Ta₂C (ditantalum carbide) (P-3m1), vacancy-mediated migration of osmium, substitutional on the Ta site, paired with V_Ta; PBEsol on r²SCAN geometries (remark: not checked against measurements; activation energies built on it missed their lab check); migration barrier within the (001) plane 3.22 eV; upper bound on the 3D migration barrier 3.80 eV; maximum saddle-point energy of the dopant-moving jumps, with the lowest dopant–vacancy pair as zero 3.15 eV
bare m-ZrO₂(001) surface, ordered monolayer of the sulfonic acid C6H6O3S (R-SO3H → RSO3* + H*, R = phenyl, H* on a surface anion), packing density 3.73 molecules/nm², 1 per supercell; BEEF-vdW on rev-vdW-DF2 geometries (remark: not checked against measurements; the surface may rebuild to a lower form; includes a rearrangement of the surface); grafting energy per molecule from the vapour onto the ungrafted surface (favourable when negative) -2.14 eV
baddeleyite-type hafnium(IV) oxide, vacancy-tungsten pair (V_O–W_Hf), O site, CN = 4 (Hf), d_avg = 2.20 Å, M = 1 μB (q = +1), 2 μB (q = 0); DFT-HSE06 (remark: the host also self-traps holes; such energies were too low in their lab check); classical (Franck-Condon) emission energy for radiative hole capture at charge 0 2.90 eV; vertical absorption energy for exciting a valence band electron to the defect at charge +1 4.59 eV
bilayer of GaSe-type Ga2SSe (S-Ga-Ga-Se from the bottom) on PtSe2 sliding from AbC AccA to AbC BaaB stacking, bottom-up stacking notation, uppercase anions, strained into a commensurate 1×1 cell; rev-vdW-DF2 (remark: not checked against measurements; sensitive to the choice of valence shells); interlayer binding energy (in AbC BaaB stacking) 17.10 meV/Å²; ΔE_slide out of AbC BaaB stacking 20.12 meV per unit cell; sliding barrier per area (out of AbC BaaB stacking) 1.695 meV/Å²; activation energy for interlayer sliding from AbC AccA stacking 16.15 meV per unit cell; peak interlayer shear stress (out of AbC BaaB stacking) 386 MPa